First-principles data

r²SCAN run on Pt6CoMo (C2/m, #12) finished: elastic constant (C44) = 152 GPa, elastic constant (C55) = 78.7 GPa, elastic constant (C66) = 130 GPa, elastic constant (C15) = -12.3 GPa, elastic constant (C25) = -14.7 GPa, elastic constant (C35) = 25.4 GPa
r2SCAN+rVV10 run on Al2P4S13 (P-1, #2) finished: elastic constant (C44) = 13.7 GPa, elastic constant (C55) = 16.6 GPa, elastic constant (C66) = 14.3 GPa, elastic constant (C14) = -1.0 GPa, elastic constant (C15) = 10.8 GPa, elastic constant (C16) = -2.3 GPa